Computed values

formula  space group  case  functional  result
Y2C  Cmcm  -  r²SCAN  density of states within about 0.2 eV of the Fermi energy 0.719 states/eV per atom; energy per atom referenced to the R3̄m structure 86.96 meV atom⁻¹
AlCuSr₂  #160  on the lattice of Sr2PtAl  HSE  density of states within about 0.2 eV of the Fermi energy 0.786 states/eV per atom; average Fermi velocity 3.868 10⁵ m/s
Au₅Mn  #189  +6.75% shear strain between [0001] and [1-100]  r²SCAN+rVV10  density of states within about 0.2 eV of the Fermi energy 0.333 states/eV per atom; DOS spin polarization near EF -19.78 %; largest atomic spin magnetic moment 4.394 μ_B; elastic strain energy 6.862 meV atom⁻¹; shear stress τ 1.883 GPa
barium digermanide (BaGe₂)  #164  -  GGA-PBEsol  density of states within about 0.2 eV of the Fermi energy 0.164 states/eV per atom; average Fermi velocity 4.273 10⁵ m/s
W₅Ti₃  #229  -  HSE  density of states within about 0.2 eV of the Fermi energy 1.049 states/eV per atom
AgFrF₅  #12  -  GGA-PBEsol  density of states within about 0.2 eV of the Fermi energy 0.073 states/eV per atom
CoNdSi₃  #107  -  PBEsol+SOC  density of states within about 0.2 eV of the Fermi energy 1.155 states/eV per atom; largest atomic spin magnetic moment 2.897 μ_B; magnitude of the largest atomic orbital magnetic moment 1.997 μ_B
Ti3GaC  Cmcm  -2.4% uniaxial strain along [001]  AM05  density of states within about 0.2 eV of the Fermi energy 0.708 states/eV per atom